DFT results

Crystal  Symmetry  Functional  Remark  ΔHf [eV atom⁻¹]
tetragonal MgCoGe  P4/nmm  r2SCAN+rVV10  -  -0.22
rhombohedral Ca3Cu7MgZn  R3m  N12  -  -0.06
Mg4PdAl  I422  DFT-r2SCAN  -  -0.31
tetragonal ordered Cu4Si0.5Ge0.5  P4/m  r2SCAN-L  -  0.02
monoclinic ordered FrCl0.4I0.6  C2/m  DFT-r2SCAN  -  -1.94
orthorhombic MoCu3RuNi3  Pmm2  DFT-r2SCAN  -  0.23
monoclinic Mo3Se2S2Te2  Cm  vdW-DF2  -  -0.51
orthorhombic Mo2NbVSe8  Pmm2  HSE06+D3(BJ)  -  -0.80
monoclinic PtZn4Ag4  Cm  DFT-HSE06  -  -0.16
tetragonal Mg2CdZnO4  I-42m  DFT (LDA)  doubtful: it includes the strain energy of another functional's geometry  -2.03
monoclinic Tl4CdHgSe4  P2/m  PBEsol+D3  doubtful: it includes the strain energy of another functional's geometry  -0.23
orthorhombic Cs2TlAs  Amm2  DFT-r2SCAN  -  -0.43